Formula & Case & Functional & Remark & Result \\
\hline
clean CoSi$_2$(111) surface with Si–Co–Si trilayer termination & O atom (bonded to C, and to Si of the surface) of intact adsorbed acetone, coverage = 0.91/nm2 & PBEsol ΔSCF on r2SCAN+rVV10 geometries & its lab check passed, but had no case like this; a bond of the surface opens & E$_B$(O 1s) (E$_F$ = 0, calibrated to one experimental line) 530.82 eV \\
amorphous SiO$_2$ bearing 4.1 OH groups per square nanometer & surface O atom (bonded to Si, and to Si of the adsorbate; 0.6 Å below the adsorbate-free surface's top heavy atom; one of 3 alike) beside the adsorbed product of the step O-H* + (O)2SiHCl* → (O)3SiH* + HCl (earlier: SiHCl3 binds at O-H and loses Cl as HCl, then the grafted group loses Cl as HCl to another O-H), coverage = 0.69/nm2 & HSE06 ΔSCF on r2SCAN+rVV10 geometries & its lab check passed, but had no case like this; one small patch, and a learned potential made the glass; the surface is metastable, as it has a lower form; the product may have lower forms & O 1s core-level binding energy (CLBE, from the surface's pre-adsorption vacuum level, aligned to one measured peak) 538.31 eV; O 1s chemical shift referenced to the substrate's own O 1s line 0.14 eV \\
O(2×2)/Ru(0001) surface with hcp-site O at 1/4 ML coverage & surface O atom (bonded to Ru, and to B of the adsorbate; 0.9 Å above the adsorbate-free surface's top heavy atom) beside reacted BCl3 (split into BCl2 (on O and Ru) and Cl (on Ru)), coverage = 0.99/nm2 & r2SCAN ΔSCF on r2SCAN+rVV10 geometries & its lab check passed, but had no case like this; other products may be lower & E$_B$(O 1s) (E$_F$ = 0, calibrated to one experimental line) 530.43 eV \\
clean NiSi(010) (Pnma setting, b the shortest axis) & O atom (in O3Ru; bonded to Ru, and to 2 Ni of the surface) of reacted RuO4 (split into O3Ru (on Ni and Si) and O (on Si)), coverage = 0.89/nm2 & PBEsol ΔSCF on r2SCAN+rVV10 geometries & its lab check passed, but had no case like this; the thin slab distorts; the surface is metastable, as it has a lower form; other products may be lower & E$_B$(O 1s) (E$_F$ = 0, calibrated to one experimental line) 530.01 eV \\